DFT results

LiRu2O4 in Fd-3m, cubic; DFT (r2SCAN); V/N 11 Å³/atom